{"formula": "Fe2AlO4", "sg": "#74", "xc": "r2SCAN+U", "shear modulus [GPa]": 86, "E-modulus [GPa]": 225}
{"formula": "MgV2Se3", "sg": "#193", "xc": "r2SCAN+rVV10", "shear modulus [GPa]": 49, "E-modulus [GPa]": 122}